Computed values

Experiment gives TiC (Fm-3m) a Poisson's ratio of 0.199 (cubic, polycrystal, 293 K), a longitudinal speed of sound of 10.03 km/s (298 K), a transverse speed of sound of 6.1 km/s (ceramic, 96% dense, pulse-echo ultrasonic) and a Debye temperature of 940 K (from elastic constants, per gram-atom basis, average or preferred value). Calculations on rock-salt titanium monocarbide (space group No. 225) with DFT (LDA) yield a Poisson's ratio (Hill average) of 0.217, a longitudinal speed of sound in a polycrystal of 10.44 km/s, a transverse speed of sound in a polycrystal of 6.275 km/s and an elastic Debye temperature of 970.8 K.